Compound & Symmetry & Method & Remark & Energy of formation [eV/atom] \\
\hline
RhNiCuAl & Pmmm, no. 47 & PET-OMat-S (machine-learned potential) & - & -0.46 \\
ordered Sn$_{1.5}$Si$_{1.5}$N$_{4}$ & C2, no. 5 & PET-MAD-S 1.6+D3(BJ) (machine-learned potential) & - & -0.50 \\
SrNiZnSi & R3m & RPA@r²SCAN & - & -0.33 \\
CaPbTe2 & P4/mmm & vdW-DF-cx & - & -1.08 \\
SnBr$_{2}$O$_{3}$S$_{2}$ & P3$_{1}$21, no. 152 & r²SCAN+D3(BJ) & - & -0.80 \\
CuAg$_{2}$VS$_{3}$Se & Cm, no. 8 & DFT (PBEsol) & - & -0.45 \\
Hf$_{3}$TiSe$_{5}$Te$_{3}$ & P3m1, no. 156 & DFT-LDA & doubtful: it includes the strain energy of another functional's geometry & -1.11 \\
W$_{2}$Cu$_{5}$Pt$_{7}$Au$_{2}$ & I$\bar{4}$2m, no. 121 & DFT (PBEsol) & - & -0.07 \\
Y3C2 & R-3m & SevenNet-0 (machine-learned potential) & - & -0.36 \\
Ba$_{7}$FeBi$_{2}$O$_{2}$ & I4/mmm, no. 139 & DFT (PBEsol) & doubtful & -1.11 \\
Zr$_{6}$GeP$_{2}$ & P$\bar{6}$2m, no. 189 & r²SCAN+SOC & - & -1.03 \\
SnCdS$_{2}$ & P$\bar{3}$m1, no. 164 & RPA@r²SCAN & doubtful: it includes the strain energy of another functional's geometry & -0.56 \\